formula, system, method, remark, result
Si₂₇C₁₈O₄₅H₅₄ model of porous organosilicate glass (SiCOH) with two methyls for every three silicon atoms, "reaction Si-CH3 + H2 → Si-H + CH4 of one molecule with one Si-CH3 bond, at a typical Si–C linkage of 1.83 Å, target Si bonded to 3 O and 1 C, leaving C to 3 H and 1 Si, with Si–C–X angles of 110°, 110° and 112°", r2SCAN+rVV10, not checked against measurements; the glass is a bond-switching model, reactant complex energy with respect to the isolated molecule and the empty glass -0.08 eV
amorphous indium gallium zinc oxide with an atomic ratio of In:Ga:Zn = 3:1:2, "O atom (bonded to 1 In and 3 Zn; 3.48 Å from the defect) at an O vacancy holding one H (charge -1; as H on metal; the missing O was bonded to 3 In and 1 Zn; nearest metals In at 1.7 Å, In at 2.1 Å, In at 2.5 Å, In at 2.7 Å and Zn at 3.7 Å)", HSE06 on r2SCAN geometries, "such values missed their lab check; a learned potential made the glass; it may ionize in a larger cell; metals trap two of the electrons, and in HSE06 such forms are almost never as stable as charge +1", nuclear quadrupole coupling constant C_Q of ¹⁷O 2.50 MHz